{"formula": "Pd2ZrSi", "sg": "Cmcm", "xc": "r²SCAN", "Re(ε) at 633 nm": 3.6, "imaginary part of the relative permittivity at 633 nm": 22}
{"formula": "V₅Mo₄Au", "sg": "P4/mmm", "xc": "r²SCAN", "width of the photon-energy range with hyperbolic dispersion [eV]": 0.00, "average interband contribution to Im(ε) in the 800–2500 nm range": 66}
{"formula": "Hf₄Ni₂SbP", "sg": "Pm", "xc": "r²SCAN", "unscreened intraband plasma energy [eV]": 2.87, "minimum unscreened plasma energy over polarizations [eV]": 1.73, "energy of the lowest plasmon mode [eV]": 18.22, "solar absorptance of an opaque sample [%]": 49, "luminous transmittance T_lum for a 10 nm thin film [%]": 34, "width of the photon-energy range with hyperbolic dispersion [eV]": 0.00}
{"formula": "LiZn₂ReN₄", "sg": "Pmn2₁", "xc": "r2SCAN shifted to the HSE06 gap", "n (E ∥ a, λ = 589 nm)": 2.60, "b-axis refractive index at 589 nm": 2.73, "n_c(589 nm)": 2.73}
{"formula": "Ti₂Co₂In", "sg": "Cmmm", "xc": "r²SCAN", "Ti 3d partial density of states at the Fermi level per eV per Ti atom": 0.66, "Co 3d partial density of states at the Fermi level per eV per Co atom": 0.41, "In 5s partial density of states at the Fermi level per eV per In atom": 0.027, "In 5p partial density of states at the Fermi level per eV per In atom": 0.33}
{"formula": "TlNiTeO₆", "sg": "P4₂nm", "xc": "r2SCAN+U", "ab-plane hole mass [m_0]": 3.3, "hole effective mass along [001] [m_0]": 4.3}
{"formula": "Ba2AuF6", "sg": "Cmce", "xc": "r2SCAN shifted to the HSE06 gap", "long-wavelength index of refraction": 1.65, "electronic dielectric constant": 2.71, "refractive index at a wavelength of 589 nm": 1.67, "Δn(λ → ∞)": 0.057, "birefringence at 589 nm": 0.065, "Abbe number (ν_d)": 42}
{"formula": "LiVSi₂O₆ clinopyroxene", "sg": "C2/c", "xc": "r2SCAN+U", "absolute value of the nuclear quadrupole coupling constant of vanadium [MHz]": 10.3, "highest V NQR frequency [MHz]": 2.20, "V_zz(Si) [×10²¹ V/m²]": -2.34, "EFG asymmetry parameter η at the Si site": 0.30}
{"formula": "Ti₂TaMn₃", "sg": "P4/mmm", "xc": "r²SCAN", "Ti local moment [Bohr magnetons]": -0.55, "Ta local moment [Bohr magnetons]": -0.17}
{"formula": "GdY3Fe4O12", "sg": "Pm", "xc": "r²SCAN", "asymptotic Curie temperature [K]": -531, "magnon band width [meV]": 97}
{"formula": "ZrNb₃Co₈", "sg": "P3m1", "xc": "r²SCAN", "g(E_F) [per eV per atom]": 0.83}
{"formula": "Zn₂InGa₃", "sg": "C2/m", "xc": "r²SCAN", "computed energy gap [eV]": 0.00}
{"formula": "Cu₂MnAlSe₄", "sg": "I-4", "xc": "HSE", "computed energy gap [eV]": 0.00}
{"formula": "LaAuSn", "sg": "P6₃mc", "xc": "r²SCAN", "reflectivity at 450 nm [%]": 51, "reflectivity at 550 nm [%]": 52, "reflectivity at 633 nm [%]": 63, "reflectivity at 650 nm [%]": 64}
{"formula": "Ba2Pt3O8", "sg": "R-3m", "xc": "r²SCAN", "convex hull distance ΔE_hull [meV atom⁻¹]": 60, "E_coh [eV/atom]": 4.79, "density [g/cm³]": 8.10, "formation energy E_f calculated with spin–orbit coupling (SOC) [eV/atom]": -1.444}
{"formula": "HoAsSe", "sg": "Pnma", "xc": "r²SCAN", "solar absorptance of an opaque sample [%]": 55, "luminous transmittance T_lum for a 10 nm thin film [%]": 36, "width of the photon-energy range with hyperbolic dispersion [eV]": 0.00, "average interband contribution to Im(ε) in the 800–2500 nm range": 19}
{"formula": "C₁₃H₁₅FN₂O₂", "sg": "C2/c", "xc": "r2SCAN+rVV10", "shortest H–O bond length [Å]": 0.98, "shortest H–N bond length [Å]": 1.02, "shortest C–H bond length [Å]": 1.08, "shortest C–N bond length [Å]": 1.32, "shortest C–C distance [Å]": 1.37, "shortest H–F bond length [Å]": 1.59}
{"formula": "CaCrO(AsO₄)", "sg": "C2/c", "xc": "r2SCAN+U", "average partial charge on calcium by Bader partitioning [e]": 1.64, "average partial charge on chromium by Bader partitioning [e]": 1.92, "average partial charge on arsenic by Bader partitioning [e]": 2.81, "average partial charge on oxygen by Bader partitioning [e]": -1.27}
{"formula": "Ti₂TaPd₉", "sg": "P4/mmm", "xc": "r²SCAN", "ρλ figure of merit along the worst transport axis [×10⁻¹⁶ Ω m²]": 29.3}
{"formula": "Y₄C₂O", "sg": "Imma", "xc": "r²SCAN", "Re(ε) at 633 nm": 3.8, "imaginary part of the relative permittivity at 633 nm": 8.4}
{"formula": "FrY(CO3)2", "sg": "C2/c", "xc": "r2SCAN with spin–orbit coupling", "r2SCAN gap with SOC [eV]": 4.74}
{"formula": "CrTeSe", "sg": "P21/m", "xc": "r2SCAN+rVV10", "number of electrons in occupied 3d states per Cr atom": 4.9, "mean energy of the filled chromium 3d states measured from the Fermi level [eV]": -2.07, "number of electrons in occupied 5s states per Te atom": 1.8, "mean energy of the filled tellurium 5s states measured from the Fermi level [eV]": -10.98, "number of electrons in occupied 5p states per Te atom": 4.2, "mean energy of the filled tellurium 5p states measured from the Fermi level [eV]": -2.58}
{"formula": "ZrVMo₁₄", "sg": "Cmmm", "xc": "r²SCAN", "number of electrons in occupied 4d states per Zr atom": 3.2, "mean energy of the filled zirconium 4d states measured from the Fermi level [eV]": -2.33, "number of electrons in occupied 3d states per V atom": 3.8, "mean energy of the filled vanadium 3d states measured from the Fermi level [eV]": -1.74, "number of electrons in occupied 4d states per Mo atom": 5.2, "mean energy of the filled molybdenum 4d states measured from the Fermi level [eV]": -2.73}
{"formula": "C₂₆H₄₂Si₂", "sg": "P-1", "xc": "r2SCAN+rVV10", "electron effective mass at 22° from the normal to the bc plane [m_0]": 6.2, "electron effective mass along an axis tilted 25 degrees from [1−1−1] [m_0]": 18, "electron effective mass along an axis tilted 21 degrees from [01−1] [m_0]": 34}
{"formula": "NiSn2Te2F2", "sg": "P-4m2", "xc": "r²SCAN", "density [g/cm³]": 6.61}
{"formula": "K₂Cr₄O₁₃", "sg": "Pc", "xc": "r²SCAN", "elastic modulus c44 [GPa]": 10.6, "elastic modulus c55 [GPa]": 10.6, "elastic modulus c66 [GPa]": 3.9, "elastic modulus c15 [GPa]": -0.4, "elastic modulus c25 [GPa]": -2.0, "elastic modulus c35 [GPa]": -0.3}
{"formula": "Hf₃Fe₅P₄", "sg": "Pm", "xc": "r²SCAN", "E_f [eV/atom]": -0.78}
{"formula": "Ba₂Cu(AsO₄)₂", "sg": "C2/m", "xc": "r2SCAN+U", "absolute value of the nuclear quadrupole coupling constant of copper [MHz]": 46.1, "highest Cu NQR frequency [MHz]": 23.1, "V_zz(As) [×10²¹ V/m²]": 4.69, "EFG asymmetry parameter η at the As site": 0.84, "absolute value of the nuclear quadrupole coupling constant of arsenic [MHz]": 35.3, "highest As NQR frequency [MHz]": 19.6}
{"formula": "Hf8Al", "sg": "I4/mmm", "xc": "r²SCAN", "V_zz(Al) [×10²¹ V/m²]": -0.55, "EFG asymmetry parameter η at the Al site": 0.00, "absolute value of the nuclear quadrupole coupling constant of aluminum [MHz]": 1.95, "highest Al NQR frequency [MHz]": 0.586}
{"formula": "TlCoInF6", "sg": "C2/m", "xc": "r2SCAN+U", "number of electrons in occupied 6s states per Tl atom": 1.9, "DOS-weighted average of E − E_VBM over occupied Tl 6s states [eV]": -3.59, "number of electrons in occupied 6p states per Tl atom": 0.3, "DOS-weighted average of E − E_VBM over occupied Tl 6p states [eV]": -3.90, "number of electrons in occupied 3d states per Co atom": 7.1, "DOS-weighted average of E − E_VBM over occupied Co 3d states [eV]": -2.12}
{"formula": "Fe2Ni8Sn", "sg": "C2/m", "xc": "r²SCAN", "DOS(E_F) (with SOC) [per eV per atom]": 0.72}
{"formula": "TlAg₂RhCl₈", "sg": "P2/m", "xc": "r2SCAN+rVV10", "number of electrons in occupied 6s states per Tl atom": 1.2, "DOS-weighted average of E − E_VBM over occupied Tl 6s states [eV]": -6.81, "number of electrons in occupied 6p states per Tl atom": 1.3, "number of electrons in occupied 4d states per Ag atom": 9.8, "DOS-weighted average of E − E_VBM over occupied Ag 4d states [eV]": -2.46, "number of electrons in occupied 4d states per Rh atom": 7.6}